Calculated properties

Task: estimate the DFT-PBEsol result for Mg2SiTe3Se (Cm).
Answer: orientationally averaged effective hole mass (harmonic average) 0.652 m_e, isotropic shear modulus μ (Hill approximation) 9.04 GPa, Young's modulus E in the Hill approximation 24.05 GPa, highest Gamma-point phonon wavenumber of the calculated cell 393.6 1/cm, formation energy referenced to the I-42m phases of Mg2SiSe4 and Mg2SiTe4 5.972 meV per atom and polycrystalline Poisson's ratio ν (Hill average) 0.331

Q: What does DD-RSH-CAM give for Cd2BaCs2Se4 (C2/m, No. 12) (uniaxially strained by +3.6% along [100])?
A: The computed minimum direct energy gap is 3.100 eV.

Task: estimate the DFT-PBEsol result for ZnMg5O6 (P-3m1, No. 164) (+1.5% (0001) biaxial strain) (remark: without LO-TO splitting).
Answer: maximum zone-center phonon frequency (no LO-TO splitting) 657 1/cm

Task: estimate the DFT-r2SCAN result for AlBN2 (R3m, No. 160) (under 15 GPa pressure).
Answer: ΔV/V0 -5.045 %

Task: estimate the DFT-PBEsol result for Al7AsSb6 (R3m, No. 160).
Answer: c13 30.30 GPa, c33 107.5 GPa, c44 26.44 GPa, polycrystalline Poisson's ratio ν (Hill average) 0.272, Vickers hardness HV from an empirical formula 4.503 GPa and longitudinal sound velocity vl (polycrystalline) 4.775 km s⁻¹

Task: estimate the DFT-PBEsol result for alpha-quartz SiO2 (P3221).
Answer: lowest optical phonon frequency at Γ (imaginary shown as negative) 119.4 1/cm

Task: estimate the rSCAN result for TaNb2C3 (P-62c).
Answer: density of states within about 0.4 eV of the Fermi energy 0.555 states/eV per atom

Q: What does r²SCAN+rVV10 give for CoNiCuSn2 (P3m1) (+2% biaxial strain in the (11-20) plane)?
A: The V/N is 16 Å^3/atom.

Task: estimate the DFT-r2SCAN result for TiZrN2 (P-6, No. 174).
Answer: computed band-gap energy 0.0 eV

Q: What does DFT-PBEsol give for calcium tungstate (CaWO4) (I4_1/a, No. 88) (uniaxially strained by -3% along [001])?
A: The lowest optical phonon frequency at Γ (imaginary shown as negative) is 83.08 1/cm.

Task: estimate the DFT-PBEsol result for scandium(III) selenide (Sc2Se3) (Pnma, No. 62).
Answer: V/N 20 Å^3/atom

Q: What does DFT-HSE06 give for AgGaGe5 (P4/mmm)?
A: The formation enthalpy is 0.4 eV atom⁻¹.

Task: estimate the DFT-r2SCAN result for CdBa4Te5 (I4/mmm, No. 139) (using the Ba4SrTe5 cell parameters).
Answer: lowest optical phonon frequency at Γ (imaginary shown as negative) -86.17 1/cm

Task: estimate the DFT-PBEsol result for Cu3Sn4 (C2/m).
Answer: bulk modulus K 83 GPa

Q: What does DFT-HSE06 give for TaGe2 (P6222) (+2.25% shear strain between [0001] and [1-100])?
A: The density of states within about 0.2 eV of the Fermi energy is 0.307 states/eV per atom, the total energy per atom referenced to zero strain is 2.899 meV per atom and the shear stress is 2.588 GPa.

Q: What does optB88-vdW give for CsRb2InBr4 (P2/m) (+3.6% uniaxial strain along [010])?
A: The computed minimum direct energy gap is 3.207 eV.

Task: estimate the DFT (LDA) result for Tl2ICl (Amm2) (+0.5% biaxial strain in the (001) plane).
Answer: total energy per atom referenced to zero strain 0.290 meV per atom and direction-averaged in-plane stress σip (positive for tension) 0.278 GPa

Task: estimate the DFT-r2SCAN result for PdY (Cmcm, No. 63) (uniaxially strained by +2.4% along [010]).
Answer: lowest optical phonon frequency at Γ (imaginary shown as negative) 90.37 1/cm

Task: estimate the HSE06+D3(BJ) result for TiTe3 (P21/m) (at 8 GPa).
Answer: lowest optical phonon frequency at Γ (imaginary shown as negative) 54.53 1/cm

Task: estimate the DFT-PBEsol result for Cd2Ir3Zr2 (R-3m, No. 166) (remark: without LO-TO splitting).
Answer: maximum zone-center phonon frequency (no LO-TO splitting) 203 1/cm

Q: What does DFT-r2SCAN give for AlGaSSe2 (Cc, No. 9) (-3% (001) biaxial strain)?
A: The total energy per atom referenced to zero strain is 12.98 meV per atom and the direction-averaged in-plane stress σip (positive for tension) is -3.117 GPa.

Task: estimate the GW (G₀W₀@PBEsol) result for AlInBP3 (Cm, No. 8) (using the InAlBAs3 cell parameters).
Answer: computed band-gap energy 1.3 eV

Q: What does rev-vdW-DF2 give for MoZr (P4/nmm, No. 129)?
A: The density of states within about 0.2 eV of the Fermi energy is 1.017 states/eV per atom.

Task: estimate the PET-OMAD-S (machine-learned potential) result for BaAs3 (C2/m, No. 12) (+1.6% (001) biaxial strain).
Answer: total energy per atom referenced to zero strain 2.910 meV per atom and direction-averaged in-plane stress σip (positive for tension) 1.062 GPa

Q: What does PET-OMat-S (machine-learned potential) give for KF2 (I4/mmm)?
A: The lowest optical phonon frequency at Γ (imaginary shown as negative) is 79.86 1/cm.

Task: estimate the DFT-r2SCAN result for Zn2Pt2LaBa (P-3m1, No. 164).
Answer: c44 16.67 GPa, polycrystalline Poisson's ratio ν (Hill average) 0.410, longitudinal sound velocity vl (polycrystalline) 3.063 km s⁻¹, polycrystalline transverse sound velocity 1.199 km s⁻¹ and elastic-constant Debye temperature TD 139.6 K

Task: estimate the DFT-HSE06 result for YLa3S8 (P1, No. 1).
Answer: computed band-gap energy 2.6 eV

Task: estimate the MS-PBEl result for TaPt3 (P4/mmm).
Answer: density of states within about 0.2 eV of the Fermi energy 0.742 states/eV per atom and average Fermi velocity 5.654 10⁵ m/s

Q: What does DFT-PBEsol give for Zn3Se2Te (C222)?
A: The electron effective mass m* is 0.09 m_e.

Task: estimate the HSEsol result for Zn2Ag2Y (I4/mmm, No. 139).
Answer: computed band-gap energy 0.0 eV

Task: estimate the PET-OMAD-S (machine-learned potential) result for Zn2AuLa3 (P4/mmm, No. 123) (remark: doubtful: it relaxed to a cell whose proportions differ from the given one's by over 8%).
Answer: formation enthalpy -0.5 eV atom⁻¹

Q: What does DFT-r2SCAN give for barium zincate (BaZnO2) (P3_121, No. 152) (uniaxially strained by -2% along [1-100])?
A: The total energy per atom referenced to zero strain is 1.893 meV per atom and the uniaxial stress (tension positive) is -1.813 GPa.